Simulation summary

compound & space group & case & theory & remark & result \\
\hline
MgAl2TiO6 & R3, #146 & Mg_{Al}, Wyck. 3a, frac. coords. 0 0 0.71, most defect-favoring growth limit & r²SCAN with HSE06 band edges & further charges may be stable & formation energy (charge 0, Fermi level at VBM) 1.74 eV; formation energy (charge -1, Fermi level at VBM) 2.99 eV \\
AgAlTeSe & I2_12_12_1, #24 & F_{Se}, in the growth environment that most promotes this defect & r²SCAN+rVV10 with HSE06 band edges & - & E_form (EF at midgap) 1.81 eV \\